InAlO3 [R-3c] by GGA-PBE -> E_form -2.20 eV/atom
wurtzite silicon carbide, input structure: wurtzite (B4) by GGA-PBEsol (remark: doubtful: it includes the strain energy of another functional's geometry) -> E_form -0.27 eV/atom; vs observed: SiC (3C, F-43m): formation enthalpy -62.7 kJ/mol (298 K)